the reaction HCOOH* → CHOH* + O* on Ru(10-15) precovered with 1.2 DMBD per nm² (1.69 nm² cell, dmbd: 2,3-dimethylbutadiene) was studied in optB88-vdW//rev-vdW-DF2 (remark: the same calculation in rev-vdW-DF2 missed its lab check on clean surfaces' barriers; an adsorbed state may be short-lived), where its Ea from the adsorbed reactant equals 0.72 eV.
Within RPBE//rev-vdW-DF2, the reaction HCHO* → CH2* + O* on Rh(100) is found to have an Ea from the adsorbed reactant of 1.05 eV and a transition-state energy relative to the gas-phase reactant of 0.42 eV.
the reaction Ru(C6H6)(chd)* → Ru(chd)* + C6H6* on Al-terminated RuAl(100) precovered with 6.2 CH3 per nm² (1.61 nm² cell, chd: 1,3-cyclohexadiene) was studied in r2SCAN+rVV10//rev-vdW-DF2 (remark: the same calculation in rev-vdW-DF2 missed its lab check on clean surfaces' barriers), where its Ea from the adsorbed reactant equals 1.64 eV and its transition-state energy relative to the gas-phase reactant equals 0.75 eV.
the reaction cyclo[C(O)CCH2CHCCCH2CH2]* → cyclo[CCCH2CH2CCCH2CH]* + O* on Ir(100) was studied in r2SCAN+rVV10//rev-vdW-DF2 (remark: the same calculation in rev-vdW-DF2 missed its lab check), where its Ea from the adsorbed reactant equals 1.46 eV.